DFT results

At the r²SCAN level, a primary knock-on aluminum atom in Al₂O₃ (aluminum oxide) (corundum structure, PKA coordinated by 6 O, 190-atom supercell, T = 0 K, recoil away from a neighbor about 3° off that bond axis, 14° from the direction to a bonded neighbor, 61° from the c axis, impact parameter 0.5 Å with the O atom 1.9 Å ahead, single trajectory at a PKA energy of 29.7 eV) (remark: not checked against measurements) shows a potential energy over the perfect crystal's (at the trajectory's highest frame) of 23.86 eV.